Crystal & Symmetry & Case & Theory & Remark & Result & experiment \\
\hline
Au2SnSb2 & R-3m & neutral Cu interstitial, 35-atom cell, from the pure elements & SOGGA11 & doubtful: it includes the strain energy of another functional's geometry & formation energy 0.37 eV & - \\
VSnO$_{4}$ & I4$_{1}$md & - & PET-OMat-S (machine-learned potential) & - & lowest optical phonon at the zone centre (negative if imaginary) 130.3 cm⁻¹ & - \\
B2 YIn & - & Hf-for-Y substitution (HfY), 1/16 substitution & DFT-r2SCAN & - & lattice constant a 3.738 Å; mean distance from the doped site to its 8 nearest neighbours 3.172 Å; change in volume per atom -1.296 % & - \\
MoRh$_{7}$ & Fm$\bar{3}$m & neutral Mo antisite on the Rh site (MoRh) (next to 2 Mo and 10 Rh), 32-atom supercell, Rh-rich conditions & DFT-r2SCAN & - & formation energy 0.39 eV & - \\
Co$_{3}$CuAl$_{3}$ & Cm & - & DFT-r2SCAN & doubtful & volume 12.5 Å³/atom & - \\
BiO$_{2}$ & Pnna & Ge-for-Bi substitution (GeBi) (site 1 of 2), 1/16 substitution & DFT-PBEsol & - & computed widest gap near the Fermi level 0.984 eV; computed gap between filled and empty levels 0.000 eV & undoped BiO2 (monoclinic, C2/c): optical gap 2.0 eV (powder, UV-Vis diffuse reflectance) \\
In$_{3}$Al$_{2}$P$_{4}$Sb & Cm & neutral missing In atom (VIn) (site 3 of 3), simulation box of 30 atoms & WC & - & largest spin moment on one atom 0.603 μB & - \\
RhCuAl$_{2}$ & Fm$\bar{3}$m & Sn-for-Al substitution (SnAl), 1/16 substitution & DFT-HSE06 & - & density of states within about 0.4 eV of the Fermi level 0.303 states/eV per atom & - \\
Sc$_{3}$Zn$_{2}$In & P4/mmm & - & TM & doubtful: it includes the strain energy of another functional's geometry & formation energy -0.42 eV/atom & - \\
Ta$_{2}$NbGa$_{2}$ & P4/mbm & - & DFT-PBEsol & - & lowest optical phonon at the zone centre (negative if imaginary) 78.12 cm⁻¹ & - \\
Cs$_{2}$WSBr$_{5}$ & I4mm & N-for-S substitution (NS), 1/4 substitution & r2SCAN+SOC & doubtful: the average over energy may be far from the value at the Fermi level itself, and can even change the other way & density of states within about 0.4 eV of the Fermi level 0.311 states/eV per atom & - \\
TeOSe & P2$_{1}$/m & P-for-Se substitution (PSe), 1/8 substitution & HSE06+D3(BJ) & - & computed gap between filled and empty levels 0.999 eV; net spin moment of the cell 1 μB; largest spin moment on one atom 0.530 μB & - \\
KMnCl$_{3}$ & P2$_{1}$/m & - & DFT-r2SCAN & not the ground state & net magnetic moment 1.00 μB/atom & - \\
W2Mo3S2Se8 & - & Al substituting for Mo (site 3 of 3) in a sheet, 1 in 6 & DFT-HSE06 & doubtful & net spin moment of the cell 1 μB & - \\
Au$_{6}$CuAl$_{2}$ & Fmmm & (001) face, film 6.2 angstroms in thickness & DFT-HSE06 & - & computed band gap 0.00 eV & - \\
alpha-MoB$_{2}$ & - & Ta-for-Mo substitution (TaMo), 1/8 substitution & DFT (LDA) & - & density of states within about 0.4 eV of the Fermi level 0.475 states/eV per atom & - \\
hexagonal Cr$_{2}$N & - & Mn-for-Cr substitution (MnCr), 1/18 substitution & DFT-r2SCAN & doubtful & spin polarisation near the Fermi level -7.53 %; largest spin moment on one atom 3.354 μB & - \\
L12 UAl$_{3}$ & - & - & DFT-HSE06 & not the ground state; doubtful: it includes the strain energy of another functional's geometry & formation energy -0.42 eV/atom & formation enthalpy -105.5 kJ/mol, or -0.2734 eV/atom (cubic, 298 K) \\
NbRu$_{5}$Si$_{4}$ & P4/mmm & (101) face, film 8.6 angstroms in thickness & DFT-r2SCAN & - & work function 4.23 eV & - \\
Pd8InAl2 & C2/m & (100) surface, 12.9 Å film & r2SCAN+D3(BJ) & doubtful: it includes the strain energy of another functional's geometry & surface energy 2.14 J/m2 & - \\
VPt$_{2}$Pd$_{6}$ & Fmmm & neutral missing Pd atom (Va$_\text{Pd}$) (next to 8 Pd, 2 Pt and 2 V), pure-element reservoirs, 27-atom supercell & BEEF-vdW & doubtful: it includes the strain energy of another functional's geometry & formation energy 0.90 eV & - \\
In$_{3}$Se & R$\bar{3}$m & (10$\bar{1}$0) face, film 6.8 angstroms in thickness & r2SCAN+D3(BJ) & - & density of states within about 0.2 eV of the Fermi level 0.304 states/eV per atom & - \\
CaPd$_{2}$Sn & P6$_{3}$/mmc & (10$\bar{1}$0) face, film 11.8 angstroms in thickness & DFT-HSE06 & - & density of states within about 0.2 eV of the Fermi level 0.441 states/eV per atom & - \\
La$_{2}$Pd$_{4}$AgSi$_{3}$ & P$\bar{4}$m2 & - & r2SCAN+SOC & - & density of states within about 0.4 eV of the Fermi level 0.531 states/eV per atom & - \\
ZrO$_{2}$ & - & (001) film, slab thickness of about 8 Å & SCAN & - & electron affinity 3.17 eV & - \\
ScHfRuCo & F-43m & (110) surface, 6.7 Å film & DFT-r2SCAN & - & mean distance to the nearest neighbour 2.656 Å; distance between the film's outermost nuclei 4.692 Å; shortest distance between two atoms 2.566 Å & - \\
NbWS$_{2}$Se$_{2}$ & Cm & Cl-for-S substitution (ClS) (site 3 of 4), 1/8 substitution & r2SCAN+D3(BJ) & - & lattice constant a 25.83 Å; lattice constant b 3.309 Å; lattice constant c 5.743 Å; mean distance from the doped site to its 3 nearest neighbours 2.512 Å; change in volume per atom -0.409 % & - \\
ordered MnSi$_{1.5}$Ge$_{0.5}$ & Amm2 & - & DFT-r2SCAN & - & net magnetic moment 0.33 μB/atom & - \\
Sc$_{2}$Ni$_{6}$Si & - & (0001) film, about 11 Å thick, orientation given in the ordered crystal's axes, with platinum in place of the outermost nickel & HISS & - & work function 4.62 eV & - \\
CrFeCo2 & I-4m2 & (100) surface, 3.5 Å film & DFT (LDA) & - & net magnetic moment 2.36 μB/atom & - \\
Ni & - & substitutional Cr (CrNi), 1/27 substitution & r2SCAN+rVV10 & - & substitution energy 0.31 eV & - \\
HfZr2PtTe8 & P3m1 & - & rVV10 & - & density of states within about 0.4 eV of the Fermi level 0.302 states/eV per atom & - \\